Computed values

Formula & System & Theory & Remark & C_Q(¹⁷O) [MHz] \\
\hline
low-density amorphous InGaZnO4 (5.53 g/cm³) & O atom (bonded to 2 In and 1 Ga; 3.55 Å from the defect) at interstitial H (charge +1; as a hydroxyl; nearest metals Ga at 2.5 Å, In at 2.7 Å, In at 2.7 Å, In at 2.8 Å and Zn at 3.1 Å) & LAK on r²SCAN geometries & such values missed their lab check; a learned potential made the glass & 4.21 \\